Formula & Space group & Method & Remark & Mean density of states in a window of roughly ±0.4 eV centred on EF [states/eV per atom] \\
\hline
Cd4Se3Te & P4/mmm, tetragonal & PBEsol & doubtful: the average over energy may be far from the value at the Fermi level itself, and can even change the other way & 0.326 \\